At the PBEsol on HSE06 geometries level, an interstitial H atom adjacent to an Al-on-Hf substitution (H_i–Al_Hf) in monoclinic hafnium dioxide in P21/c, no. 14 (charge +1, spin 1/2, about C1 symmetry, nucleus: Hf with 7 O at 2.02 to 2.25 Å, 2.2 Å from the atom with the most spin) (remark: a lower, rearranged state exists; the isotropic part lacks core polarization) shows an isotropic hyperfine coupling constant of ¹⁷⁷Hf of -10.3 MHz and a ¹⁷⁷Hf anisotropic hyperfine parameter b (A∥ = a + 2b) of 0.63 MHz.